DFT results

compound & symmetry & method & ΔE$_f$ [eV/atom] \\
\hline
SrPS$_4$ & P$\bar{1}$ & WC & -1.01 \\